compound  space group  system  functional  remark  ΔE$_{f}$ [eV]
Ti5CrC2N4  P1  neutral H interstitial, 24-atom cell, from the pure elements  PET-OMat-S (machine-learned potential)  -  1.35
2H-AgNiO2  P63/mmc  neutral F interstitial, 32-atom cell, from the pure elements  DFT-r2SCAN  doubtful: the cells may differ in a second way, such as a distortion that only some of them made, so their differences needn't come from the stated change  0.81
Al$_{2}$BiSbO$_{8}$  Cmmm, no. 65  neutral antimony on the aluminum site (Sb$_{Al}$), supercell size: 24 atoms, reference: pure elements  BEEF-vdW  -  4.63
ZrBr$_{2}$Cl  Amm2, no. 38  neutral bromine monovacancy (V$_{Br}$) (site 2 of 3), supercell size: 32 atoms, reference: pure elements  r²SCAN+rVV10  doubtful: it includes the strain energy of another functional's geometry  4.21
Ca$_{2}$ScAg$_{3}$  P4/mmm, no. 123  neutral silver monovacancy (V$_{Ag}$) (13-fold site), supercell size: 24 atoms, reference: pure elements  r²SCAN+D3(BJ)  -  1.39
Hf5TiN6  P2/m  neutral Ti-on-Hf antisite (site 3 of 3), 24-atom cell, from the pure elements  DFT-PBEsol  -  0.09
WCr$_{2}$  Fd$\bar{3}$m, no. 227  neutral chromium on the tungsten site (Cr$_{W}$), supercell size: 24 atoms, chemical potential limit: Cr-rich  DFT-PBEsol  -  0.82
FeTi2O5  P-1  neutral O vacancy (next to 1 Fe and 3 Ti), 32-atom cell, from the pure elements  MS0  doubtful: it includes the strain energy of another functional's geometry  5.40